Computed values

Compound & Symmetry & Case & Functional & Result \\
\hline
La2Rh2Pd & P4/mbm & - & r2SCAN-L & near-Fermi-level density of states (DOS, window half-width ≈ 0.2 eV) 0.455 states/eV per atom \\
KAgSe & P4/nmm & (100) surface, 17.8 Å film & GGA-PBEsol & EA 3.12 eV \\
ST12 germanium & - & substitutional niobium (site 2 of 2), 1 in every 24 substituted & PET-OMat-S (machine-learned potential) & ΔE_sub 1.62 eV \\
Y3AsS2 & Immm & (100) facet, thickness t = 7.9 Å & mBEEF & E_vac − EF 2.96 eV \\